Calculated properties

formula  symmetry  case  method  result
tetragonal LuYSc2O6  P4/mmm, No. 123  cell parameters taken from LuYAl2O6  r2SCAN meta-GGA  mean electron effective mass 0.45 electron masses
GaAlAsSb  P3m1  +1.2% uniaxial strain along [1-100]  PBE+D3  volume 26.8 Å³ per atom